Calculated properties

amorphous indium gallium oxide with an atomic In:Ga ratio of 1:5, O atom (bonded to 1 In and 2 Ga; 2.98 Å from the defect) at an O vacancy holding two H (charge 0; as two H on metals; the missing O was bonded to 1 In and 2 Ga; nearest metals Ga at 2.0 Å, In at 2.0 Å, Ga at 2.4 Å, Ga at 3.0 Å and Ga at 3.2 Å)
functional: LAK on r2SCAN geometries
remark: such values missed their lab check; a learned potential made the glass
nuclear quadrupole coupling constant C_Q of ¹⁷O: 4.86 MHz

amorphous In-Ga-Zn-O (In:Ga:Zn = 1:4:1), O atom (neighbours Ga at 1.90 Å (which has 4 O), Ga at 1.93 Å (5 O), Ga at 2.01 Å (5 O), Zn at 2.05 Å (4 O); 2.34 Å from the defect) at an O vacancy (charge 0; the missing O was bonded to 1 In, 1 Ga and 2 Zn; nearest metals Zn at 1.7 Å, In at 1.7 Å, Zn at 1.8 Å, Ga at 2.4 Å and Ga at 3.6 Å)
functional: r2SCAN
remark: such values missed their lab check; a learned potential made the glass
nuclear quadrupole coupling constant C_Q of ¹⁷O: 0.92 MHz
quadrupolar asymmetry: 0.59

amorphous indium zinc oxide with an atomic In:Zn ratio of 2:1, O atom (bonded to 2 In and 1 Zn; to 3 In and 1 Zn without the defect; 1.91 Å from the defect) at interstitial H (charge -1; as a hydroxyl; nearest metals Zn at 2.4 Å, In at 2.5 Å, Zn at 2.6 Å, In at 2.8 Å and In at 3.1 Å)
functional: LAK on r2SCAN geometries
remark: such values missed their lab check; a learned potential made the glass; metals trap two of the electrons, and in HSE06 such forms are almost never as stable as charge +1; includes a lasting rearrangement of the glass
nuclear quadrupole coupling constant C_Q of ¹⁷O: 2.29 MHz

amorphous indium gallium oxide with an atomic In:Ga ratio of 2:1, O atom (bonded to 3 In and 1 Ga; 3.53 Å from the defect) at interstitial H (charge -1; as a hydroxyl; nearest metals Ga at 2.5 Å, In at 2.6 Å, In at 2.7 Å, Ga at 2.8 Å and In at 3.5 Å)
functional: r2SCAN
remark: such values missed their lab check; a learned potential made the glass; it may ionize in a larger cell; metals trap two of the electrons, and in HSE06 such forms are almost never as stable as charge +1
nuclear quadrupole coupling constant C_Q of ¹⁷O: 2.55 MHz
quadrupolar asymmetry: 0.50

amorphous In-Ga-Zn-O (In:Ga:Zn = 2:3:1), O atom (bonded to 3 In and 1 Zn; 2.62 Å from the defect) at an O vacancy (charge 0; the missing O was bonded to 3 In and 1 Ga; nearest metals In at 1.7 Å, In at 2.3 Å, Ga at 2.5 Å, Ga at 2.8 Å and In at 2.8 Å)
functional: HSE06 on r2SCAN geometries
remark: such values missed their lab check; a learned potential made the glass
nuclear quadrupole coupling constant C_Q of ¹⁷O: -2.90 MHz

amorphous gallium zinc oxide with an atomic Ga:Zn ratio of 5:1, O atom (bonded to 1 Ga and 2 Zn; 3.57 Å from the defect) at an O vacancy (charge +2; the missing O was bonded to 2 Ga and 1 Zn; nearest metals Ga at 2.0 Å, Ga at 2.1 Å, Zn at 2.5 Å, Ga at 3.6 Å and Zn at 3.7 Å)
functional: HSE06 on r2SCAN geometries
remark: such values missed their lab check; a learned potential made the glass
nuclear quadrupole coupling constant C_Q of ¹⁷O: 5.29 MHz

amorphous gallium zinc oxide with an atomic Ga:Zn ratio of 1:5, O atom (bonded to 1 Ga and 3 Zn at 1.88 to 2.01 Å), non-defective cell, melt-quench realization 3
functional: LAK on r2SCAN geometries
remark: such values missed their lab check; a learned potential made the glass
nuclear quadrupole coupling constant C_Q of ¹⁷O: 1.47 MHz

amorphous In-Ga-Zn-O (In:Ga:Zn = 3:2:1), O atom (bonded to 2 In and 1 Ga; 3.14 Å from the defect) at an O vacancy with one H 2.8 Å away (charge -1; as H on metal; the missing O was bonded to 4 In; the metals nearest to the vacant site are In at 1.7 Å, In at 2.0 Å, In at 2.2 Å, In at 2.4 Å and Ga at 3.4 Å)
functional: r2SCAN
remark: such values missed their lab check; a learned potential made the glass; it may ionize in a larger cell; metals trap two of the electrons, and in HSE06 such forms are almost never as stable as charge +1
nuclear quadrupole coupling constant C_Q of ¹⁷O: 4.85 MHz
quadrupolar asymmetry: 0.40

amorphous indium gallium oxide with an atomic In:Ga ratio of 1:2, O atom (bonded to 3 Ga; 3.18 Å from the defect) at an O vacancy holding one H (charge -1; as H on metal; the missing O was bonded to 2 In and 1 Ga; nearest metals In at 1.9 Å, In at 1.9 Å, Ga at 1.9 Å, In at 3.3 Å and Ga at 3.5 Å)
functional: LAK on r2SCAN geometries
remark: such values missed their lab check; a learned potential made the glass; metals trap two of the electrons, and in HSE06 such forms are almost never as stable as charge +1
nuclear quadrupole coupling constant C_Q of ¹⁷O: 4.03 MHz

amorphous indium zinc oxide with an atomic In:Zn ratio of 1:2, O atom (bonded to 1 In and 3 Zn; 3.23 Å from the defect) at interstitial H (charge -1; as H on metal; nearest metals Zn at 1.6 Å, In at 2.2 Å, Zn at 2.4 Å, In at 3.1 Å and Zn at 3.1 Å)
functional: LAK on r2SCAN geometries
remark: such values missed their lab check; a learned potential made the glass; usually not the lowest form at this charge
nuclear quadrupole coupling constant C_Q of ¹⁷O: -0.71 MHz

amorphous gallium zinc oxide with an atomic Ga:Zn ratio of 2:1, O atom (bonded to 1 Ga and 3 Zn; 3.22 Å from the defect) at an O vacancy (charge +2; the missing O was bonded to 2 Ga and 1 Zn; nearest metals Zn at 1.8 Å, Ga at 2.1 Å, Ga at 2.6 Å, Zn at 3.0 Å and Ga at 3.3 Å)
functional: r2SCAN
remark: such values missed their lab check; a learned potential made the glass
nuclear quadrupole coupling constant C_Q of ¹⁷O: 2.45 MHz
quadrupolar asymmetry: 0.40

Ga2O3 in the amorphous phase, O atom (bonded to 3 Ga; 3.68 Å from the defect) (the higher in coupling of 2 such) at an O vacancy holding two H (charge 0; as two H on metals; the missing O was bonded to 3 Ga; nearest metals Ga at 1.9 Å, Ga at 2.2 Å, Ga at 2.6 Å, Ga at 2.7 Å and Ga at 2.9 Å)
functional: r2SCAN
remark: such values missed their lab check; a learned potential made the glass
nuclear quadrupole coupling constant C_Q of ¹⁷O: 7.05 MHz
quadrupolar asymmetry: 0.41